Computed values

GGA-PBEsol gives an Au-on-Mg substitution (AuMg) in ordered Mg<sub>0.5</sub>Zn<sub>0.5</sub>S [No. 156] (1/9 substitution) a total spin magnetic moment of the cell of 0.998 μ_B and a highest spin moment of any atom of 0.247 μ_B.
HSE06 predicts that a neutral Sb vacancy (site 2 of 2) in Al4PAsSb2 [P3m1] (32-atom cell) (remark: doubtful) has a total spin magnetic moment of the cell of 0.500 μ_B and a highest spin moment of any atom of 0.041 μ_B.
HSE06+D3(BJ) predicts that a Sb-on-Se substitution (SbSe) (site 4 of 5) in WMo<sub>3</sub>S<sub>3</sub>Se<sub>5</sub> [No. 6] (1/10 substitution) (remark: doubtful) has a total spin magnetic moment of the cell of 0.250 μ_B and a highest spin moment of any atom of 0.082 μ_B.
vdW-DF-cx predicts that a neutral missing Sb atom (VSb) in GaAl<sub>3</sub>As<sub>2</sub>Sb<sub>2</sub> [No. 115] (32-atom supercell) (remark: doubtful) has a total spin magnetic moment of the cell of 0.000 μ_B and a highest spin moment of any atom of 0.000 μ_B.
HSE06 predicts that Ti substituting for Al in V3Al [Pm-3n] (1 in 8) (remark: doubtful) has a total spin magnetic moment of the cell of 15.23 μ_B.
TASK predicts that an As-on-Mg substitution (AsMg) in orthorhombic MgGeN<sub>2</sub> (12.5% As doping) has a total spin magnetic moment of the cell of 1 μ_B and a highest spin moment of any atom of 0.373 μ_B.
r²SCAN gives a neutral O interstitial in CuMoO4 [Cmcm] (36-atom cell) a total spin magnetic moment of the cell of 6 μ_B and a highest spin moment of any atom of 0.712 μ_B.
PBEsol+D3(BJ) predicts that substitutional Bi on the Te site in tetragonal RbK2TeH [P4/mmm] (1 in 8) has a total spin magnetic moment of the cell of 0.999 μ_B.